{"compound": "MnPt7Si2 (manganese platinum silicide)", "space_group": "I4/mmm, #139", "method": "r²SCAN", "magnetic moment per atom [Bohr magnetons per atom]": 0.0}
{"compound": "MgTi4S8", "space_group": "R-3m", "method": "r²SCAN", "magnetic moment per atom [Bohr magnetons per atom]": 0.1}
{"compound": "AgNiO(AsO4)", "space_group": "P-1", "method": "r²SCAN+U", "magnetic moment per atom [Bohr magnetons per atom]": 0.0}
{"compound": "Y6ZnBi2 intermetallic", "space_group": "P-62m, #189", "method": "r²SCAN+rVV10", "magnetic moment per atom [Bohr magnetons per atom]": 0.7}
{"compound": "NaSr3OsO6 (sodium strontium osmium oxide)", "space_group": "R-3c, #167", "method": "r²SCAN", "magnetic moment per atom [Bohr magnetons per atom]": 0.0}
{"compound": "Mn4Ni5Zn intermetallic", "space_group": "P4/mmm, #123", "method": "r²SCAN", "magnetic moment per atom [Bohr magnetons per atom]": 1.9}
{"compound": "CuNi2F6 (copper nickel fluoride)", "space_group": "P42/mnm, #136", "method": "r²SCAN+U", "magnetic moment per atom [Bohr magnetons per atom]": 0.0}
{"compound": "Ag2RuO4 (silver ruthenium oxide)", "space_group": "Pnma, #62", "method": "r²SCAN", "magnetic moment per atom [Bohr magnetons per atom]": 0.0}
{"compound": "V4Cr3Ru2", "space_group": "P-3m1", "method": "r²SCAN", "magnetic moment per atom [Bohr magnetons per atom]": 0.0}
{"compound": "C28H26N4NiO10", "space_group": "P-1, #2", "method": "r²SCAN+rVV10", "magnetic moment per atom [Bohr magnetons per atom]": 0.0}
{"compound": "Cs2Gd2Bi2S (cesium gadolinium bismuth sulfide)", "space_group": "I4/mmm, #139", "method": "r²SCAN+rVV10", "magnetic moment per atom [Bohr magnetons per atom]": 2.0}
{"compound": "Li2CoSnO4 (lithium cobalt tin oxide)", "space_group": "P2/m, #10", "method": "r²SCAN+U", "magnetic moment per atom [Bohr magnetons per atom]": 0.0}
{"compound": "Nb6CoGa intermetallic", "space_group": "Pm-3, #200", "method": "r²SCAN", "magnetic moment per atom [Bohr magnetons per atom]": 0.0}
{"compound": "CeHfV2O6 (cerium hafnium vanadium oxide)", "space_group": "P1, #1", "method": "r²SCAN+U", "magnetic moment per atom [Bohr magnetons per atom]": 0.0}
{"compound": "Cs2RuBr6", "space_group": "I4/mmm", "method": "r²SCAN+rVV10", "magnetic moment per atom [Bohr magnetons per atom]": 0.0}
{"compound": "La4Ga3Ge (lanthanum gallium germanide)", "space_group": "Pmm2, #25", "method": "r²SCAN", "magnetic moment per atom [Bohr magnetons per atom]": 0.2}
{"compound": "GdCuOS", "space_group": "P4/nmm", "method": "r²SCAN", "magnetic moment per atom [Bohr magnetons per atom]": 0.0}
{"compound": "MnPdAu2", "space_group": "P4/mmm", "method": "r²SCAN", "magnetic moment per atom [Bohr magnetons per atom]": 1.1}
{"compound": "Ca3Cr2O7 (calcium chromium oxide)", "space_group": "Cmc21, #36", "method": "r²SCAN+U", "magnetic moment per atom [Bohr magnetons per atom]": 0.0}
{"compound": "MnNi6Cu5", "space_group": "P2/m", "method": "r²SCAN", "magnetic moment per atom [Bohr magnetons per atom]": 0.5}
{"compound": "EuCuOSe", "space_group": "P4/nmm, #129", "method": "r²SCAN", "magnetic moment per atom [Bohr magnetons per atom]": 1.5}
{"compound": "Co5Zn4", "space_group": "I4/mmm", "method": "r²SCAN", "magnetic moment per atom [Bohr magnetons per atom]": 0.9}
{"compound": "Na3Ce2HfS6 (sodium cerium hafnium sulfide)", "space_group": "C2/m, #12", "method": "r²SCAN", "magnetic moment per atom [Bohr magnetons per atom]": 0.0}
{"compound": "La3Mg2Zn intermetallic", "space_group": "Cmmm, #65", "method": "r²SCAN", "magnetic moment per atom [Bohr magnetons per atom]": 0.0}